{"compound": "Sn8GePb7", "space_group": "P-4", "system": "-2.4% biaxial strain in the (110) plane, other dimensions held", "method": "r2SCAN", "calculated electronic band gap [eV]": 0.0}
{"compound": "CuSnGeO5", "space_group": "C2/c", "system": "on the lattice of CdSnGeO5", "method": "HSE06", "calculated electronic band gap [eV]": 2.6}
{"compound": "InRe5", "space_group": "Cmmm", "method": "SevenNet-l3i5 (machine-learned potential)", "GH [GPa]": 54.90, "Hill Young's modulus EH [GPa]": 154.1, "Voigt-Reuss-Hill Poisson ratio ν_VRH": 0.403, "polycrystalline longitudinal sound velocity [km s⁻¹]": 4.323, "shear sound speed (polycrystalline) [km s⁻¹]": 1.741, "Debye temperature from elastic constants [K]": 233.1}
{"compound": "YHBrI", "space_group": "P-3m1", "method": "r2SCANh", "calculated electronic band gap [eV]": 4.1}
{"compound": "AlTiN2", "space_group": "R-3m", "method": "optPBE-vdW", "V/N [Å³/atom]": 9}
{"compound": "NaAlO2", "space_group": "P63/mmc", "system": "on the lattice of AgAlO2", "method": "MS2", "average electron effective mass [m_e]": 0.37}
{"compound": "GaTiMoC", "space_group": "P-3m1", "system": "on the lattice of MoCrGaC", "method": "LDA", "density of states N(E) averaged over approximately EF ± 0.2 eV [states/eV per atom]": 0.298}
{"compound": "Mo4RuNb3", "space_group": "P4/mmm", "method": "PBEsol", "density of states N(E) averaged over approximately EF ± 0.2 eV [states/eV per atom]": 0.895, "GH [GPa]": 78.83, "Hill Young's modulus EH [GPa]": 213.6, "elastic modulus C11 [GPa]": 357.6, "elastic modulus C12 [GPa]": 198.7, "elastic modulus C13 [GPa]": 177.6}
{"compound": "Cu2SrSiTe4", "space_group": "I222", "method": "PBEsol", "589 nm reflectivity [%]": 39.90, "refractive index n (λ = 589 nm)": 4.011, "imaginary part of the refractive index at 589 nm": 1.259, "refractive index n (λ = 193 nm)": 1.269, "imaginary part of the refractive index at 193 nm": 2.167}
{"compound": "Ni2TiLaGe2", "space_group": "P-3m1", "system": "+2% biaxial strain in the (0001) plane", "method": "PBEsol", "density of states N(E) averaged over approximately EF ± 0.2 eV [states/eV per atom]": 0.693, "E_strained − E_unstrained [meV per atom]": 10.67, "mean biaxial stress (tension positive) [GPa]": 5.232}
{"compound": "Mg2Cu", "space_group": "Fm-3m", "method": "r2SCAN", "lowest Γ-point phonon frequency excluding acoustic modes (imaginary reported as negative) [cm⁻¹]": 194.6}
{"compound": "TaMn2Ga", "space_group": "P4/mmm", "method": "PBEsol+SOC", "density of states N(E) averaged over approximately EF ± 0.2 eV [states/eV per atom]": 0.644, "highest spin moment of any atom [Bohr magnetons]": 1.281, "largest magnitude of the atomic orbital moment μL [Bohr magnetons]": 0.036}
{"compound": "C5H4N2O2", "space_group": "P21/m", "method": "HISS", "average electron effective mass [m_e]": 2.48}
{"compound": "Sc2YO3", "space_group": "P-3m1", "method": "PBEsol", "V/N [Å³/atom]": 12}
{"compound": "Pb3HgSnS5", "space_group": "R3m", "method": "MACE-MPA-0 (machine-learned potential)", "remark": "without LO-TO splitting", "highest-frequency Γ mode without LO–TO splitting [cm⁻¹]": 237}
{"compound": "Sn2Ru", "space_group": "I4/mcm", "method": "PBEsol", "elastic modulus C33 [GPa]": 223.5, "elastic modulus C44 [GPa]": 65.64, "Voigt-Reuss-Hill Poisson ratio ν_VRH": 0.283, "polycrystalline longitudinal sound velocity [km s⁻¹]": 4.850, "shear sound speed (polycrystalline) [km s⁻¹]": 2.668, "Debye temperature from elastic constants [K]": 330.5}
{"compound": "CoCu7", "space_group": "I4/mmm", "method": "PBEsol", "ΔHf [eV atom⁻¹]": 0.1}
{"compound": "Ni6Pd2Sn3Sb", "space_group": "Pmm2", "system": "+1% uniaxial strain along [001], other dimensions held", "method": "optB88-vdW", "density of states N(E) averaged over approximately EF ± 0.4 eV [states/eV per atom]": 0.667}
{"compound": "Pb5Se2I6", "space_group": "C2/m", "method": "r2SCAN+rVV10", "a [Å]": 14.45, "cell length b [Å]": 4.470, "c [Å]": 15.06, "density [g/cm³]": 6.747, "mean nearest-neighbor separation [Å]": 3.063, "interaxial angle β in the conventional cell [°]": 98.51}
{"compound": "PdSrSe", "space_group": "I4_1md", "method": "r2SCAN", "V/N [Å³/atom]": 24}
{"compound": "Al3As2Sb", "space_group": "Immm", "method": "HSE06", "bulk modulus [GPa]": 81}
{"compound": "Cd4Sr3Si2", "space_group": "C2/m", "method": "PET-MAD-S 1.6 (machine-learned potential)", "lowest Γ-point phonon frequency excluding acoustic modes (imaginary reported as negative) [cm⁻¹]": 29.57}
{"compound": "Ni7LuCa2P3", "space_group": "I-4m2", "method": "r2SCAN", "V/N [Å³/atom]": 14}
{"compound": "AgAu4La", "space_group": "F-43m", "method": "r2SCAN", "ΔHf [eV atom⁻¹]": -0.5}